Computed values

## Mg2Cu3Si (P63/mmc), face: (0 0 1)
r²SCAN, with faces that a learned potential relaxed and DFT didn't results
formation energy of a 5 nm nanoparticle from MLIP-relaxed slabs (no DFT relaxation): -0.084 eV/atom

## SrCoSi (P4/nmm, no. 129)
r²SCAN, with faces that a learned potential relaxed and DFT didn't results
formation energy of a 5 nm nanoparticle from MLIP-relaxed slabs (no DFT relaxation): -0.257 eV/atom

## BaVReO7 (P21)
r²SCAN, with faces that a learned potential relaxed and DFT didn't results
formation energy of a 5 nm nanoparticle from MLIP-relaxed slabs (no DFT relaxation): -2.407 eV/atom

## V2W2O11 (Pbam)
r²SCAN, with faces that a learned potential relaxed and DFT didn't results
formation energy of a 5 nm nanoparticle from MLIP-relaxed slabs (no DFT relaxation): -2.228 eV/atom

## Cs3Ga13As10 (R-3)
r²SCAN+rVV10, with faces that a learned potential relaxed and DFT didn't results
formation energy of a 5 nm nanoparticle from MLIP-relaxed slabs (no DFT relaxation): -0.284 eV/atom

## Mg$_{4}$IrGeB$_{2}$ (I4/mcm, no. 140), face: (0 0 1)
r²SCAN, with faces that a learned potential relaxed and DFT didn't results
formation energy of a 5 nm nanoparticle from MLIP-relaxed slabs (no DFT relaxation): -0.078 eV/atom